First-principles data

Crystal, Space group, System, Functional, Result
MgHg2CdTe4, I-42m, Li on Hg's site, r2SCAN+rVV10 with HSE06 band edges, transition level above valence band (0/-1) 0.03 eV; transition level below conduction band (0/-1) 1.08 eV
C17H17ClN2O3, P-1, "F on O's site, site 2i at 0.21 0.91 0.35, in equilibrium with the phases into which the crystal would decompose", r2SCAN+rVV10 with HSE06 band edges, formation energy with Fermi level at valence band top (charge +1) 1.37 eV; formation energy with Fermi level at valence band top (charge 0) 2.38 eV; formation energy with Fermi level at valence band top (charge -1) 4.44 eV